DFT results

An In atom (bonded to 5 O and 1 H; to 5 O without the defect; 2.16 Å from the defect) at interstitial H (charge -1; as H on metal; nearest metals Zn at 1.7 Å, Zn at 1.8 Å, In at 2.2 Å, Zn at 2.5 Å and In at 3.2 Å) in amorphous InGaZnO4 was studied in r2SCAN (remark: such values missed their lab check, which had only other elements; a learned potential made the glass; usually not the lowest form at this charge), where its quadrupole coupling C_Q of ¹¹⁵In equals 226 MHz and its field-gradient asymmetry η equals 0.34.